ZrAl2Ga in I4/mmm, in the ZrAl2Si lattice | MS1 | density of states within about 0.2 eV of the Fermi level 0.285 states/eV per atom | mean Fermi velocity 7.221 10⁵ m/s
SrAg2Cu in R3m | r²SCAN | density of states within about 0.2 eV of the Fermi level 0.367 states/eV per atom | mean Fermi velocity 7.562 10⁵ m/s | Drude plasma energy (mean over directions) 5.316 eV | Drude plasma energy (in the basal plane) 5.897 eV | Drude plasma energy (along c) 3.900 eV | resistivity times mean free path, ρλ (mean over directions) 15.13 10⁻¹⁶ Ω m²
CoNi2Al in R-3m, on the lattice of CoNi2Cu | r2SCAN+rVV10 | density of states within about 0.2 eV of the Fermi level 0.767 states/eV per atom | mean Fermi velocity 3.603 10⁵ m/s | spin polarisation near the Fermi level -60.19 % | largest spin moment on one atom 1.964 μB
CaMgSi2Al in I-4m2 | r²SCAN | density of states within about 0.2 eV of the Fermi level 0.362 states/eV per atom | Drude plasma energy (mean over directions) 4.930 eV | Drude plasma energy (in the basal plane) 3.929 eV | Drude plasma energy (along c) 6.485 eV | resistivity times mean free path, ρλ (mean over directions) 15.25 10⁻¹⁶ Ω m² | resistivity times mean free path, ρλ (in the basal plane) 23.10 10⁻¹⁶ Ω m²
V2MoZn in P4/nmm | LDA | density of states within about 0.2 eV of the Fermi level 1.061 states/eV per atom | spin polarisation near the Fermi level 21.02 % | largest spin moment on one atom 0.556 μB
Ta3Ni in Pm-3n | HISS | density of states within about 0.2 eV of the Fermi level 0.654 states/eV per atom
Zr2AgAl3 in R-3m | HSE06 | density of states within about 0.2 eV of the Fermi level 0.574 states/eV per atom | shear modulus (Hill average) 86.26 GPa | Young's modulus (Hill average) 209.2 GPa | elastic constant C11 237.4 GPa | elastic constant C12 56.78 GPa | elastic constant C13 64.70 GPa
AgCu6Si in P-6m2 | WC | density of states within about 0.2 eV of the Fermi level 0.303 states/eV per atom